Relaxed structures from a DFT study of these cases:
- C on O's site with added H near the interface of amorphous Al2O3 on amorphous InGa3Zn2O8
- C on O's site near the interface of amorphous Al2O3 on amorphous InGa3Zn2O8

They can include metastable forms and reference structures, such as a clean host or a free molecule. Learned potentials proposed many of the starting structures, and made any amorphous part.

A periodic cell (Al52CGa30HIn10O157Zn20, charge +1), relaxed in r2SCAN:
271
Lattice="11 0 0 0 11 0 0 0 25.3497" pbc="T T T"
Ga 8.408 3.864 0.194
O 7.904 9.409 0.234
O 0.295 9.925 0.236
In 2.575 3.974 0.432
Zn 7.662 0.399 0.684
Zn 3.632 0.758 0.674
O 5.878 7.218 0.939
Ga 9.625 9.086 0.907
Ga 5.62 5.246 0.968
O 3.759 5.554 1.133
Ga 3.295 7.37 1.067
O 5.838 3.223 1.21
O 8.946 5.419 1.156
In 10.944 6.177 1.18
O 1.449 7.755 1.197
O 9.104 2.746 1.52
O 0.458 0.983 1.715
O 3.047 2.369 1.691
Zn 0.06 2.885 1.657
O 3.323 10.18 1.718
Zn 1.469 9.84 1.851
O 6.383 0.455 2.139
O 9.065 10.559 2.105
O 0.833 4.528 2.308
O 9.886 7.774 2.317
Ga 6.082 2.168 2.661
O 6.079 5.488 2.825
Zn 8.327 6.378 2.792
O 3.935 7.907 2.761
Ga 10.369 0.395 3.1
Ga 5.664 7.313 3.068
Zn 8.868 3.557 3.201
O 7.326 7.988 3.308
Ga 3.846 9.925 3.448
In 7.346 10.032 3.351
Ga 2.905 2.082 3.479
O 0.431 9.845 3.579
O 4.722 2.615 3.938
O 1.151 6.813 3.934
Ga 10.823 8.064 3.9
O 7.341 2.519 3.986
Zn 4.871 4.705 4.046
O 2.849 0.405 4.12
Ga 1.353 4.905 4.05
O 10.032 1.835 4.209
O 8.943 5.143 4.203
O 5.479 10.044 4.322
O 1.765 2.985 4.551
Zn 2.992 7.206 4.566
O 3.157 5.207 4.712
O 8.601 10.691 4.912
O 5.058 7.304 5.066
O 3.117 9.066 5.141
Zn 1.638 10.352 5.14
Ga 8.322 1.509 5.241
Ga 5.585 2.559 5.644
O 10.106 7.956 5.578
Zn 10.932 2.85 5.693
O 6.01 4.412 5.705
O 0.635 4.727 5.816
Ga 4.999 9.052 5.82
In 8.074 4.745 6.059
O 6.758 1.378 6.375
O 9.006 2.773 6.488
In 2.585 3.998 6.499
Zn 10.817 6.303 6.548
In 9.038 9.47 6.53
Zn 5.525 6.216 6.622
O 0.428 10.273 6.607
O 4.074 2.477 6.746
O 6.921 8.866 6.805
O 1.007 2.494 7.403
O 9.271 5.635 7.404
O 1.443 7.109 7.355
O 4.732 10.081 7.374
H 7.835 7.115 7.523
C 6.817 7.492 7.499
Zn 1.252 0.584 7.736
O 3.907 5.282 7.698
Ga 0.659 8.699 7.677
O 8.451 0.005 8.068
Ga 6.506 10.382 8.095
In 7.829 2.197 8.298
Ga 4.358 1.667 8.363
O 6.912 4.097 8.417
O 9.908 8.745 8.352
Zn 2.79 6.704 8.717
O 2.993 0.549 8.789
Ga 3.491 9.679 8.825
O 6.006 1.079 8.881
Ga 5.194 4.522 8.916
O 1.632 9.483 8.974
Ga 0.203 2.818 9.064
Zn 8.886 5.194 9.217
O 4.11 8.045 9.15
O 0.012 0.891 9.517
O 9.473 3.287 9.452
O 4.279 3.056 9.598
In 6.146 7.623 9.609
Ga 9.382 10.875 9.747
O 1.518 3.914 9.782
O 6.584 9.684 9.833
Ga 9.589 7.826 9.929
O 10.59 6.323 9.972
O 8.07 6.799 10.135
O 5.185 5.767 10.225
Zn 1.626 0.035 10.324
O 8.205 1.111 10.53
Zn 6.383 0.328 10.811
Ga 2.929 3.226 10.809
O 2.387 6.771 10.783
O 9.758 9.442 10.941
In 0.81 5.349 11.243
O 2.96 9.841 11.162
O 2.272 1.623 11.432
In 9.15 2.618 11.651
Ga 4.172 6.316 11.681
Ga 2.225 8.33 11.885
Zn 7.702 6.259 11.976
O 5.207 1.109 12.096
O 10.967 3.535 12.077
O 3.356 4.54 12.056
O 5.936 7.273 12.089
O 8.153 4.425 12.156
Zn 3.583 0.186 12.448
O 10.224 1.027 12.787
Ga 0.992 1.485 12.808
Ga 9.815 9.109 12.826
O 0.61 8.319 12.911
O 3.455 7.495 13.022
O 8.421 7.883 12.99
O 0.648 5.644 13.311
Ga 6.637 8.378 13.447
Ga 6.132 1.876 13.455
O 1.922 10.98 13.462
O 7.987 2.095 13.625
O 5.956 3.694 13.684
O 6.55 10.169 13.747
Zn 4.064 4.106 13.758
Al 7.818 4.041 13.85
Al 0.156 4.053 13.87
O 1.377 2.751 14.013
Al 0.726 7.089 14.25
O 9.716 10.025 14.419
Ga 9.421 0.94 14.577
O 9.521 4 14.582
O 7.495 5.622 14.727
Al 3.749 7.523 14.838
O 4.202 5.715 14.982
O 5.78 7.638 15.011
O 3.403 9.331 15.087
Al 2.031 10.477 15.13
O 5.512 1.395 15.169
O 2.092 6.843 15.283
O 10.342 7.306 15.28
Al 6.485 10.89 15.333
O 3.297 3.447 15.517
Al 5.882 5.807 15.584
Al 8.779 6.517 15.681
Al 1.511 2.515 15.803
O 0.834 4.302 15.805
Al 2.533 5.156 15.836
O 8.088 0.379 15.922
O 10.56 1.909 15.859
Al 9.978 9.009 15.93
O 2.335 0.958 16.024
O 0.708 9.666 16.024
O 8.302 8.236 16.077
Al 4.806 2.74 16.188
Al 9.848 3.576 16.369
O 5.853 4.159 16.469
O 5.775 9.811 16.496
Al 6.637 8.234 16.71
Al 4.109 9.381 16.728
O 8.149 2.893 16.944
O 9.037 5.208 16.89
O 4.109 7.657 16.972
O 6.734 6.405 17.134
Al 7.375 4.45 17.349
Al 8.052 1.235 17.48
O 2.651 5.318 17.581
O 4.374 1.986 17.678
O 1.628 2.596 17.745
O 2.967 10.214 17.653
Al 1.206 9.643 17.76
Al 2.762 1.044 17.911
Al 2.948 6.99 18.128
O 10.285 9.147 18.103
O 10.406 3.496 18.176
O 1.492 7.976 18.213
O 6.613 0.647 18.314
Al 1.3 4.356 18.355
O 6.94 8.57 18.439
O 9.454 0.846 18.486
Al 0.015 1.833 18.531
O 1 0.244 18.564
O 0.224 5.748 18.585
Al 9.561 5.085 18.94
Al 7.347 6.87 18.908
Al 10.851 7.461 18.944
O 7.604 4.817 19.066
O 9.094 6.893 19.058
Al 5.217 1.597 19.215
Al 9.557 10.273 19.344
Al 6.48 10.097 19.361
O 3.476 0.963 19.677
O 4.839 9.379 19.663
O 3.56 6.829 19.757
O 6.04 2.958 20.125
O 2.023 4.262 20.055
O 6.065 6.481 20.078
O 0.593 1.931 20.234
O 8.056 10.095 20.22
Al 1.117 0.178 20.462
Al 6.246 4.744 20.523
O 5.81 0.503 20.614
Al 5.014 7.861 20.648
O 2.227 9.755 20.593
O 9.884 4.723 20.661
O 0.286 7.525 20.664
Al 3.9 10.507 20.679
Al 3.049 5.533 20.816
O 10.559 10.364 20.759
Al 1.441 3.049 21.236
O 4.484 4.679 21.427
Al 6.658 1.86 21.473
Al 0.147 5.848 21.518
Al 1.837 8.166 21.526
O 6.348 8.593 21.655
O 8.344 2.377 21.939
O 1.897 6.275 21.915
O 3.706 8.17 21.913
Al 7.708 9.593 21.892
O 7.283 4.926 22.028
Al 8.967 4.245 22.131
O 2.818 2.471 22.248
O 1.139 0.432 22.261
O 0.549 4.015 22.368
O 4.043 10.93 22.49
Al 10.742 10.208 22.572
Al 4.239 3.439 22.674
O 9.211 9.089 22.701
O 5.73 2.509 22.84
O 9.884 6.053 22.752
O 7.211 0.122 22.852
Al 2.615 0.843 23.038
O 0.925 8.852 23.023
Al 8.555 1.394 23.424
Al 6.682 5.796 23.463
Al 9.347 7.501 23.516
Al 4.304 7.942 23.531
O 5.119 6.436 23.627
Al 5.494 10.813 23.554
O 10.059 0.516 23.844
O 9.371 3.774 23.906
Al 0.137 3.986 24.041
O 7.692 7.142 24.036
O 5.477 9.161 24.211
O 4.136 3.533 24.434
O 2.198 0.572 24.69
O 2.964 8.059 24.681
O 7.62 1.967 24.831
Al 5.794 2.641 24.763
O 6.739 4.583 24.815
Al 1.133 8.424 24.769
O 5.199 0.916 24.892
O 1.009 5.196 24.973
O 10.352 7.718 24.967
O 0.621 2.623 25.053
Al 6.708 8.211 25.09
Al 0.481 0.783 25.181

A periodic cell (Al52CGa30HIn10O157Zn20, charge +1), relaxed in r2SCAN:
271
Lattice="11 0 0 0 11 0 0 0 25.3497" pbc="T T T"
Ga 8.394 3.822 0.145
O 7.85 9.371 0.259
O 0.289 9.872 0.27
In 2.578 3.922 0.406
Zn 7.57 0.358 0.744
Zn 3.6 0.687 0.707
O 5.7 7.163 0.816
Ga 9.591 9.076 0.896
Ga 5.594 5.225 1.034
O 8.953 5.38 1.09
Ga 3.444 7.326 1.05
O 5.796 3.212 1.233
O 3.725 5.464 1.192
In 10.975 6.165 1.226
O 1.519 7.703 1.215
O 9.146 2.671 1.41
Zn 0.113 2.835 1.581
O 0.436 0.938 1.726
O 2.948 2.309 1.699
O 3.312 10.101 1.769
Zn 1.454 9.69 1.888
O 9.002 10.521 2.139
O 6.376 0.461 2.303
O 9.86 7.781 2.301
O 0.749 4.469 2.35
Zn 8.308 6.385 2.641
Ga 6.077 2.208 2.706
O 3.939 7.784 2.842
O 5.994 5.477 2.929
Zn 9.027 3.548 3.04
Ga 10.323 0.373 3.091
O 7.305 7.917 3.264
Ga 2.771 2.034 3.484
Ga 5.626 7.273 3.455
Ga 3.842 9.854 3.492
In 7.303 9.963 3.462
O 0.378 9.826 3.602
O 4.614 2.553 3.895
O 7.398 2.717 3.929
O 0.928 6.743 3.918
Zn 4.668 4.646 4.035
O 9.111 5.156 3.998
Ga 10.677 8.073 3.95
Ga 1.136 4.847 4.119
O 2.878 0.365 4.178
O 10.009 1.839 4.214
Zn 2.783 7.117 4.393
O 5.426 9.662 4.403
O 1.663 2.953 4.62
O 2.971 5.193 4.742
O 8.605 10.72 4.941
Ga 8.276 1.555 5.139
O 2.934 8.91 5.078
Zn 1.586 10.343 5.127
O 5.097 7.123 5.285
In 7.824 4.645 5.525
Ga 5.262 2.418 5.652
O 5.737 4.2 5.71
O 10.04 8.062 5.659
Zn 10.827 2.821 5.784
O 0.43 4.743 5.915
O 6.573 1.2 6.018
Ga 4.587 8.806 6.013
H 7.727 7.282 6.286
O 8.783 2.88 6.427
In 2.457 4.058 6.584
Zn 10.613 6.377 6.62
In 9.156 9.685 6.706
O 0.578 10.322 6.724
O 3.853 2.421 6.825
Zn 5.556 5.938 6.765
C 7.653 6.366 6.873
O 4.518 10.426 7.007
O 7.134 9.279 7.265
Ga 6.286 10.878 7.326
O 0.954 2.529 7.457
O 1.265 7.011 7.532
O 8.854 6.175 7.625
Zn 1.503 0.674 7.722
O 3.897 5.175 7.78
O 4.263 8.036 7.842
Ga 0.843 8.746 7.789
O 8.862 0.386 8.046
In 7.98 2.327 8.433
Ga 4.354 1.875 8.505
O 10.104 8.945 8.5
O 6.087 1.228 8.65
Zn 2.907 6.768 8.689
Ga 3.862 9.773 8.728
In 6.254 7.86 8.779
O 3.091 0.658 8.903
O 6.971 4.157 8.901
O 2.042 9.406 8.96
Ga 5.228 4.697 9.148
Ga 0.296 2.8 9.201
Zn 8.657 5.227 9.35
O 9.567 3.347 9.473
O 0.202 0.932 9.701
O 5.505 9.717 9.662
O 4.394 3.172 9.798
O 1.59 3.978 9.815
Ga 9.545 10.992 9.762
Ga 9.51 7.947 9.932
O 4.969 6.296 9.992
O 7.804 7.26 10.014
O 10.188 6.286 10.219
Zn 1.822 0.004 10.344
O 8.168 1.093 10.522
Zn 6.29 0.276 10.566
O 2.307 6.897 10.698
Ga 2.947 3.308 10.93
O 9.72 9.53 10.989
In 0.764 5.444 11.196
O 2.988 9.829 11.301
O 2.365 1.684 11.519
In 9.139 2.624 11.684
Ga 4.282 6.439 11.741
Zn 7.694 6.347 11.813
Ga 2.18 8.35 11.933
O 5.284 1.054 12.042
O 10.955 3.59 12.027
O 8.148 4.498 12.093
O 3.481 4.679 12.051
O 5.952 6.989 12.409
Zn 3.66 0.169 12.526
O 10.244 1.05 12.795
Ga 1.028 1.456 12.823
Ga 9.793 9.136 12.848
O 0.571 8.327 12.941
O 3.429 7.525 13.043
O 8.426 7.882 12.957
O 0.693 5.658 13.289
Ga 6.159 1.878 13.401
Ga 6.664 8.298 13.542
O 1.949 10.988 13.507
O 8.008 2.133 13.593
O 5.975 3.696 13.644
Al 0.148 4.072 13.82
Al 7.807 4.116 13.806
Zn 4.113 4.176 13.772
O 6.528 10.094 13.778
O 1.349 2.77 14.003
Al 0.713 7.087 14.263
O 9.707 10.039 14.444
Ga 9.418 0.955 14.582
O 9.519 4.042 14.553
O 7.484 5.636 14.764
Al 3.735 7.535 14.871
O 4.195 5.735 15.021
O 5.501 1.394 15.115
O 5.772 7.646 15.112
O 3.411 9.336 15.125
Al 2.037 10.476 15.169
O 2.077 6.849 15.301
O 10.331 7.303 15.293
Al 6.459 10.878 15.33
O 3.294 3.454 15.498
Al 5.875 5.819 15.626
Al 8.775 6.513 15.706
O 10.55 1.923 15.849
Al 1.496 2.526 15.794
O 0.823 4.307 15.818
Al 2.522 5.157 15.847
O 8.06 0.4 15.905
Al 9.974 9.008 15.949
O 2.323 0.974 16.036
O 0.702 9.662 16.044
O 8.294 8.236 16.092
Al 4.8 2.729 16.167
Al 9.85 3.591 16.355
O 5.846 4.15 16.468
O 5.773 9.827 16.542
Al 6.635 8.239 16.746
Al 4.11 9.378 16.774
O 8.151 2.893 16.938
O 9.039 5.205 16.905
O 4.086 7.657 17.014
O 6.737 6.392 17.175
Al 7.371 4.442 17.353
Al 8.042 1.236 17.476
O 2.638 5.31 17.593
O 4.379 1.97 17.662
O 2.943 10.221 17.658
O 1.618 2.592 17.754
Al 1.192 9.637 17.782
Al 2.753 1.05 17.914
O 10.267 9.135 18.112
O 10.4 3.49 18.179
Al 2.926 6.979 18.151
O 1.476 7.973 18.246
O 6.618 0.641 18.333
Al 1.286 4.348 18.36
O 9.444 0.838 18.482
Al 0.004 1.827 18.539
O 6.941 8.556 18.472
O 0.979 0.237 18.581
O 0.215 5.741 18.603
Al 7.339 6.849 18.934
Al 9.554 5.066 18.953
Al 10.836 7.449 18.969
O 7.601 4.788 19.078
O 9.085 6.873 19.088
Al 5.214 1.578 19.208
Al 9.541 10.269 19.349
Al 6.469 10.083 19.384
O 4.816 9.362 19.648
O 3.476 0.96 19.672
O 3.551 6.805 19.773
O 6.043 2.922 20.135
O 2.011 4.245 20.061
O 6.051 6.449 20.091
O 8.049 10.099 20.239
O 0.569 1.916 20.25
Al 1.088 0.165 20.479
Al 6.237 4.71 20.526
O 5.787 0.469 20.619
Al 4.999 7.841 20.639
O 2.209 9.756 20.602
O 9.881 4.691 20.674
O 0.274 7.504 20.69
Al 3.891 10.497 20.679
Al 3.043 5.506 20.829
O 10.539 10.335 20.771
Al 1.436 3.031 21.237
O 4.469 4.617 21.411
Al 6.65 1.814 21.477
Al 0.144 5.821 21.541
Al 1.829 8.153 21.534
O 6.339 8.579 21.628
O 8.332 2.325 21.947
O 1.899 6.26 21.929
O 3.69 8.184 21.898
Al 7.701 9.563 21.9
O 7.274 4.876 22.035
Al 8.951 4.189 22.119
O 1.104 0.407 22.284
O 2.797 2.43 22.254
O 0.567 4.009 22.375
O 4.029 10.92 22.501
Al 10.724 10.164 22.585
Al 4.231 3.385 22.661
O 9.197 9.042 22.719
O 9.879 6.01 22.779
O 7.197 0.086 22.866
O 5.712 2.442 22.851
Al 2.589 0.804 23.049
O 0.924 8.826 23.045
Al 8.537 1.352 23.447
Al 6.662 5.753 23.463
O 5.094 6.39 23.504
Al 9.335 7.455 23.542
Al 4.297 7.907 23.501
Al 5.476 10.798 23.565
O 10.034 0.458 23.875
O 9.369 3.697 23.88
Al 0.129 3.946 24.037
O 7.671 7.101 24.054
O 5.46 9.133 24.185
O 4.125 3.478 24.424
O 2.195 0.491 24.705
O 2.98 8.001 24.677
O 7.579 1.922 24.848
Al 5.773 2.607 24.777
O 6.71 4.545 24.824
Al 1.151 8.373 24.784
O 5.198 0.864 24.953
O 0.645 2.557 25.006
O 0.986 5.135 25.011
O 10.354 7.681 24.987
Al 6.662 8.174 25.082
Al 0.473 0.715 25.186

A periodic cell (Al52CGa30HIn10O157Zn20, charge +1), relaxed in r2SCAN:
271
Lattice="11 0 0 0 11 0 0 0 25.3497" pbc="T T T"
Ga 8.349 3.854 0.212
O 7.859 9.359 0.219
O 0.289 9.89 0.298
In 2.524 3.888 0.397
Zn 7.54 0.301 0.674
Zn 3.608 0.624 0.655
O 5.572 7.199 0.711
Ga 5.551 5.25 0.928
Ga 9.583 9.085 0.907
Ga 3.455 7.325 1.027
O 8.931 5.427 1.126
O 5.786 3.167 1.203
O 3.687 5.434 1.196
In 10.947 6.175 1.179
O 1.515 7.696 1.237
O 2.965 2.256 1.628
O 8.99 2.783 1.596
Zn 10.934 2.866 1.666
O 3.306 10.056 1.733
O 0.368 0.982 1.783
Zn 1.444 9.697 1.913
O 8.99 10.53 2.13
O 6.277 0.294 2.16
O 0.747 4.492 2.31
O 9.848 7.766 2.291
Ga 6.029 2.035 2.588
Zn 8.262 6.34 2.717
O 6.01 5.494 2.772
O 3.943 7.769 2.837
O 7.264 7.943 3.123
Ga 10.265 0.385 3.165
Zn 8.707 3.6 3.271
Ga 2.777 1.917 3.393
Ga 5.633 7.236 3.427
In 7.303 9.967 3.447
Ga 3.867 9.814 3.46
O 0.364 9.827 3.607
Zn 4.669 4.452 3.672
O 4.601 2.408 3.803
O 7.239 2.425 3.935
Ga 10.622 8.106 3.922
Ga 1.253 4.775 4.043
O 2.834 0.275 4.124
O 0.846 6.718 4.084
O 9.958 1.882 4.277
O 8.717 5.189 4.283
Zn 2.716 7.157 4.307
O 5.444 9.703 4.383
O 1.759 2.916 4.516
O 3.09 5.223 4.59
O 8.666 10.704 4.897
O 3.012 8.874 5.093
Zn 1.608 10.257 5.147
Ga 8.238 1.514 5.225
O 5.317 7.171 5.295
O 5.705 4.218 5.406
Ga 5.427 2.384 5.52
O 9.948 8.051 5.606
O 0.501 4.631 5.794
Zn 10.65 2.869 5.854
Ga 4.72 8.848 6.007
In 7.682 4.954 6.065
O 6.626 1.139 6.175
Zn 4.613 5.673 6.179
Zn 10.969 6.426 6.281
O 8.717 2.913 6.487
In 2.368 3.755 6.477
O 4.008 2.439 6.74
In 9.132 9.658 6.689
O 0.53 10.321 6.7
O 4.596 10.463 7
O 7.124 9.127 7.148
O 0.925 2.421 7.429
O 9.389 5.907 7.4
O 1.363 7.145 7.417
H 8.959 6.769 7.47
O 3.416 5.194 7.618
Ga 6.368 10.779 7.592
Zn 1.562 0.574 7.747
O 4.328 8.029 7.812
Ga 0.822 8.793 7.809
C 6.628 5.295 7.997
O 8.759 0.293 8.11
Ga 4.441 1.932 8.444
In 8.044 2.361 8.473
O 10.091 8.884 8.5
In 6.33 7.586 8.62
O 6.169 1.367 8.732
Ga 3.946 9.773 8.664
Ga 4.892 4.91 8.813
Zn 2.812 6.896 8.756
O 3.165 0.743 8.893
O 7.427 4.47 8.929
O 2.098 9.517 8.876
Ga 0.422 2.713 9.229
Zn 9.182 5.189 9.275
O 5.682 9.87 9.438
O 9.709 3.263 9.503
O 0.268 0.866 9.697
O 4.427 3.32 9.667
Ga 9.568 0.013 9.807
O 1.619 3.967 9.836
O 4.581 6.353 9.957
Ga 9.541 8.029 10.043
O 7.82 7.479 10.066
Zn 1.946 0.026 10.356
O 10.176 6.351 10.407
Zn 6.327 0.339 10.583
O 8.226 1.137 10.562
O 2.009 7.039 10.643
Ga 3.04 3.328 10.887
O 9.841 9.595 11.048
In 0.812 5.433 11.267
O 3.079 9.803 11.294
O 2.424 1.717 11.509
In 9.193 2.643 11.734
Zn 7.818 6.333 11.703
Ga 4.388 6.398 11.787
Ga 2.186 8.359 11.94
O 5.311 1.086 12.049
O 0.013 3.597 12.079
O 8.202 4.496 12.12
O 3.469 4.689 12.069
O 6.054 6.923 12.375
Zn 3.712 0.157 12.539
O 10.291 1.073 12.832
Ga 1.077 1.503 12.815
Ga 9.852 9.158 12.903
O 3.471 7.499 13.003
O 8.502 7.88 12.958
O 0.629 8.383 13.038
O 0.693 5.686 13.35
Ga 6.188 1.908 13.41
O 1.991 0.014 13.485
Ga 6.734 8.259 13.52
O 8.031 2.144 13.619
O 5.99 3.721 13.649
Al 7.834 4.136 13.82
Zn 4.107 4.15 13.783
O 6.55 10.06 13.754
Al 0.184 4.092 13.883
O 1.386 2.782 14.032
Al 0.73 7.114 14.322
O 9.72 10.06 14.491
Ga 9.445 0.97 14.607
O 9.541 4.039 14.585
O 7.512 5.645 14.78
Al 3.768 7.534 14.842
O 4.213 5.73 15.013
O 5.515 1.387 15.104
O 5.782 7.637 15.08
O 3.424 9.334 15.103
Al 2.049 10.482 15.146
O 2.12 6.864 15.319
Al 6.48 10.864 15.297
O 10.354 7.314 15.363
O 3.319 3.455 15.519
Al 5.892 5.813 15.616
Al 8.788 6.527 15.734
Al 1.525 2.532 15.815
O 0.855 4.321 15.833
O 8.061 0.412 15.904
O 10.571 1.931 15.886
Al 2.554 5.167 15.86
O 2.341 0.97 16.035
Al 9.983 9.022 16
O 0.732 9.666 16.04
O 8.29 8.246 16.093
Al 4.823 2.721 16.17
Al 9.847 3.588 16.378
O 5.861 4.147 16.465
O 5.783 9.83 16.516
Al 6.625 8.238 16.739
Al 4.122 9.386 16.753
O 9.043 5.207 16.926
O 8.155 2.896 16.959
O 4.122 7.67 17.024
O 6.739 6.395 17.171
Al 7.373 4.447 17.362
Al 8.035 1.234 17.478
O 2.655 5.32 17.607
O 4.395 1.97 17.664
O 2.97 10.226 17.66
O 1.637 2.598 17.757
Al 1.224 9.648 17.77
Al 2.77 1.054 17.913
O 10.265 9.145 18.081
O 10.415 3.499 18.185
Al 2.945 6.994 18.15
O 1.487 7.984 18.243
O 6.615 0.637 18.336
Al 1.286 4.358 18.356
O 9.447 0.839 18.473
Al 0.01 1.828 18.517
O 6.929 8.562 18.467
O 0.987 0.24 18.569
O 0.217 5.756 18.59
Al 9.555 5.086 18.945
Al 7.337 6.861 18.933
Al 10.844 7.46 18.956
O 7.599 4.807 19.082
O 9.086 6.895 19.077
Al 5.223 1.581 19.215
Al 9.541 10.271 19.335
Al 6.464 10.084 19.387
O 3.481 0.968 19.672
O 4.811 9.372 19.655
O 3.545 6.815 19.781
O 6.057 2.931 20.128
O 1.979 4.257 20.072
O 6.05 6.462 20.094
O 0.56 1.919 20.233
O 8.051 10.1 20.226
Al 1.075 0.172 20.466
Al 6.238 4.72 20.519
O 5.799 0.482 20.629
Al 4.993 7.85 20.643
O 2.194 9.762 20.59
O 9.874 4.721 20.667
O 0.272 7.519 20.681
Al 3.869 10.498 20.671
Al 3.031 5.51 20.826
O 10.533 10.334 20.761
Al 1.396 3.038 21.242
O 4.46 4.614 21.388
Al 6.663 1.835 21.476
Al 0.127 5.843 21.532
Al 1.819 8.165 21.532
O 6.338 8.6 21.621
O 1.882 6.257 21.931
O 3.675 8.201 21.896
Al 7.704 9.579 21.889
O 8.345 2.346 21.963
O 7.277 4.883 22.027
Al 8.966 4.214 22.135
O 1.087 0.427 22.266
O 2.771 2.457 22.258
O 0.486 3.975 22.387
O 3.999 10.939 22.48
Al 10.72 10.183 22.583
Al 4.218 3.399 22.653
O 9.193 9.059 22.714
O 5.71 2.463 22.842
O 9.864 6.031 22.773
O 7.202 0.101 22.858
Al 2.564 0.826 23.041
O 0.918 8.847 23.045
Al 6.654 5.767 23.437
O 5.078 6.387 23.445
Al 8.536 1.365 23.456
Al 9.319 7.474 23.54
Al 4.278 7.904 23.496
Al 5.465 10.802 23.509
O 10.031 0.471 23.889
O 9.321 3.749 23.935
O 7.652 7.11 24.049
Al 0.085 3.952 24.061
O 5.443 9.148 24.148
O 4.11 3.496 24.417
O 2.153 0.532 24.696
O 2.954 7.998 24.664
Al 5.753 2.596 24.761
O 6.687 4.575 24.822
Al 1.143 8.393 24.788
O 5.182 0.859 24.896
O 7.585 1.923 24.863
O 0.976 5.153 24.98
O 10.35 7.704 24.978
O 0.563 2.587 25.083
Al 6.635 8.196 25.058
Al 0.448 0.743 25.237
